| formula | space group | method | result |
|---|---|---|---|
| Na2PuSnS4 | P2/m | r²SCAN | mean Bader charge (Na) 0.86 e; mean Bader charge (Pu) 1.83 e; mean Bader charge (Sn) 1.31 e; mean Bader charge (S) -1.22 e |
| Lu4Ru7Ge6 | Im-3m | r²SCAN | mean Bader charge (Lu) 1.67 e; mean Bader charge (Ru) -0.62 e; mean Bader charge (Ge) -0.39 e |
| F5GaK2 | C2/m | r²SCAN | mean Bader charge (K) 0.90 e; mean Bader charge (Ga) 2.19 e; mean Bader charge (F) -0.80 e |
| HfSc6Zr3 | P2_1/m | r²SCAN | mean Bader charge (Sc) 0.96 e; mean Bader charge (Hf) -1.82 e; mean Bader charge (Zr) -1.31 e |
| BaEuAl4O8 | P-31m | r²SCAN | mean Bader charge (Ba) 1.59 e; mean Bader charge (Eu) 1.66 e; mean Bader charge (Al) 2.56 e; mean Bader charge (O) -1.68 e |
| Al4Pt3TiY2 | P-4m2 | r²SCAN | mean Bader charge (Y) 1.75 e; mean Bader charge (Ti) 1.02 e; mean Bader charge (Pt) -3.33 e; mean Bader charge (Al) 1.37 e |
| AsGaOSr | P6_3mc | r²SCAN | mean Bader charge (Sr) 1.56 e; mean Bader charge (Ga) 1.02 e; mean Bader charge (As) -1.15 e; mean Bader charge (O) -1.42 e |
| CCo2SiSnY2 | Cm | r²SCAN | mean Bader charge (Y) 1.70 e; mean Bader charge (Co) -0.29 e; mean Bader charge (Sn) -0.76 e; mean Bader charge (Si) -0.67 e; mean Bader charge (C) -1.39 e |
| Y4SbAsTe2 | P2/m | r²SCAN+rVV10 | mean Bader charge (Y) 1.71 e; mean Bader charge (Sb) -1.88 e; mean Bader charge (As) -2.03 e; mean Bader charge (Te) -1.47 e |
| lutetium orthophosphate (LuPO4) | I4_1/a | r²SCAN | mean Bader charge (Lu) 2.33 e; mean Bader charge (P) 3.88 e; mean Bader charge (O) -1.55 e |
| CoGa3Ru2 | P4/mmm | r²SCAN | mean Bader charge (Co) -0.25 e; mean Bader charge (Ru) -0.60 e; mean Bader charge (Ga) 0.48 e |
| Ba2GaGe3In4 | P-4m2 | r²SCAN | mean Bader charge (Ba) 1.29 e; mean Bader charge (In) 0.06 e; mean Bader charge (Ga) -0.46 e; mean Bader charge (Ge) -0.78 e |
| Al3Ca | P6_3/mmc | r²SCAN | mean Bader charge (Ca) 1.29 e; mean Bader charge (Al) -0.43 e |
| ScMg2Zn6 | P6/mmm | r²SCAN | mean Bader charge (Sc) 1.48 e; mean Bader charge (Mg) 1.57 e; mean Bader charge (Zn) -0.77 e |
| Au2Ba3Sn4 | C2/m | r²SCAN | mean Bader charge (Ba) 1.32 e; mean Bader charge (Au) -1.06 e; mean Bader charge (Sn) -0.46 e |
| BaBiFeO6Sr | F-43m | r²SCAN+U | mean Bader charge (Ba) 1.58 e; mean Bader charge (Sr) 1.65 e; mean Bader charge (Bi) 2.56 e; mean Bader charge (Fe) 1.96 e; mean Bader charge (O) -1.29 e |
| CrMo5Nb6 | Immm | r²SCAN | mean Bader charge (Nb) 0.55 e; mean Bader charge (Mo) -0.64 e; mean Bader charge (Cr) -0.10 e |
| AgAs2InO7 | C2/c | r²SCAN | mean Bader charge (Ag) 0.74 e; mean Bader charge (In) 2.11 e; mean Bader charge (As) 2.84 e; mean Bader charge (O) -1.22 e |
| CeHfO6Sr2 | P2_1/c | r²SCAN | mean Bader charge (Sr) 1.61 e; mean Bader charge (Ce) 2.33 e; mean Bader charge (Hf) 2.68 e; mean Bader charge (O) -1.37 e |
| ScNi3Ga2 | P6/mmm | r²SCAN | mean Bader charge (Sc) 1.64 e; mean Bader charge (Ni) -0.52 e; mean Bader charge (Ga) -0.03 e |
| NaO8Se2Tl3 | P-3m1 | r²SCAN | mean Bader charge (Na) 0.91 e; mean Bader charge (Tl) 0.83 e; mean Bader charge (Se) 2.93 e; mean Bader charge (O) -1.16 e |
| Ag3PdY4 | P4/mmm | r²SCAN | mean Bader charge (Y) 1.61 e; mean Bader charge (Pd) -1.79 e; mean Bader charge (Ag) -1.55 e |
| In9SnY2 | P4/mmm | r²SCAN | mean Bader charge (Y) 1.48 e; mean Bader charge (In) -0.32 e; mean Bader charge (Sn) -0.06 e |
| Nb3SiC | Cmcm | r²SCAN | mean Bader charge (Nb) 1.07 e; mean Bader charge (Si) -1.35 e; mean Bader charge (C) -1.86 e |